* 5-layer stack of WSe2 in AbA CaC BcB AbA BaB stacking, stacking sequence read from the bottom up, capital letters denote anions: optB86b-vdW (remark: not checked against measurements) E$_{v}$ vs. top-surface vacuum level -4.976 eV, conduction band edge with respect to the vacuum level above the slab -3.936 eV
* 5-layer stack of WS2 in AbA CaC AbA BaB AcA stacking, stacking sequence read from the bottom up, capital letters denote anions: LDA (remark: not checked against measurements) E$_{v}$ vs. top-surface vacuum level -5.373 eV, conduction band edge with respect to the vacuum level above the slab -4.425 eV
* bilayer of H-WSTe (Te-W-S from the bottom) on MoSe2 in AbA BcB stacking, site order bottom to top, uppercase = anion, coherently strained layers: HSE06 on r2SCAN+rVV10 geometries (remark: not checked against measurements) vacuum-aligned VBM at Γ (upper-side vacuum) -6.169 eV, contribution of layer 1 from the bottom to the valence band maximum 2 %, contribution of layer 2 from the bottom to the valence band maximum 98 %, E$_{CBM}$ at K w.r.t. the vacuum above the top surface -5.358 eV, share of the CBM partial charge density in layer 1 from the bottom 100 %, share of the CBM partial charge density in layer 2 from the bottom 0.00 %
* a stack of MoSe2, MoSe2 and WSe2 (bottom to top) in AbA BaB AcA stacking, sites lettered from the bottom, anions in capitals, strained to a common lattice: LDA (remark: not checked against measurements) E$_{v}$ vs. top-surface vacuum level -5.225 eV, conduction band edge with respect to the vacuum level above the slab -4.290 eV
* 5-layer stack of MoS2 in AbA BcB CaC AcA CbC stacking, stacking sequence read from the bottom up, capital letters denote anions: HSE06 on r2SCAN+rVV10 geometries (remark: not checked against measurements) vacuum-aligned VBM at Γ (upper-side vacuum) -5.821 eV, contribution of layer 1 from the bottom to the valence band maximum 3 %, contribution of layer 2 from the bottom to the valence band maximum 18 %, contribution of layer 3 from the bottom to the valence band maximum 36 %, contribution of layer 4 from the bottom to the valence band maximum 33 %, contribution of layer 5 from the bottom to the valence band maximum 10 %
* AbC AcB-stacked antiparallel bilayer PtSe$_{2}$, at 2 GPa vertical pressure, sites listed from the bottom up, capitals for anions: optB86b-vdW (remark: not checked against measurements) E$_{v}$ vs. top-surface vacuum level -5.058 eV, conduction band edge with respect to the vacuum level above the slab -4.659 eV
* 5-layer stack of BN in Ab Ca Bc Cb Ba stacking, stacking sequence read from the bottom up, capital letters denote anions: LDA (remark: not checked against measurements) E$_{v}$ vs. top-surface vacuum level -6.000 eV, conduction band edge with respect to the vacuum level above the slab -1.942 eV
* an antiparallel bilayer of ZrSe2 in AbC AcB stacking, at -2% biaxial strain, sites lettered from the bottom, anions in capitals: optB86b-vdW (remark: not checked against measurements; rough, as the gap is nearly or fully closed) E$_{v}$ vs. top-surface vacuum level -5.413 eV, conduction band edge with respect to the vacuum level above the slab -5.366 eV
* 1L-GeS in the SnS-type phase, biaxial strain of -1%, optimized from a polar starting geometry: PBEsol with spin-orbit coupling (remark: not checked against measurements) valence band maximum relative to the vacuum above (at 0.80 of the way from Γ to X) -4.441 eV, E$_{C}$ − E$_{vac}$,top at 0.80 of the Γ→Y path -3.397 eV
* a bilayer of α-In2Se3 (fourfold side down) on α-In2Se3 (fourfold side up) in AcBbA BcCaB stacking, at +1% biaxial strain, sites lettered from the bottom, anions in capitals: rev-vdW-DF2 (remark: not checked against measurements; a layer's own planes slip at some shifts, so it may keep its form only by symmetry) E$_{v}$ vs. top-surface vacuum level -6.528 eV, conduction band edge with respect to the vacuum level above the slab -6.090 eV
* antiparallel bilayer of SnS2 on H-MoTe2 in AbA CbA stacking, site order bottom to top, uppercase = anion, coherently strained layers: HSE06 on r2SCAN+rVV10 geometries (remark: not checked against measurements) absolute K-point VBM position (referenced to the vacuum above) -5.319 eV, contribution of layer 1 from the bottom to the valence band maximum 100 %, contribution of layer 2 from the bottom to the valence band maximum 0.00 %, conduction band minimum at M relative to the top vacuum level -4.817 eV, share of the CBM partial charge density in layer 1 from the bottom 6 %, share of the CBM partial charge density in layer 2 from the bottom 94 %
* monolayer HfSe2 on a polar monolayer of α-In2Se3-type In2S3, 1×1 on 1×1 cells, the polar layer strained to fit, the polar layer's dipole towards HfSe2, which lies on its fourfold side: HSE06 on r2SCAN+rVV10 geometries (remark: not checked against measurements) vacuum-aligned VBM at Γ (upper-side vacuum) -5.798 eV, contribution of layer 1 from the bottom to the valence band maximum 100 %, contribution of layer 2 from the bottom to the valence band maximum 0.00 %, conduction band minimum at M relative to the top vacuum level -4.827 eV, share of the CBM partial charge density in layer 1 from the bottom 1 %, share of the CBM partial charge density in layer 2 from the bottom 99 %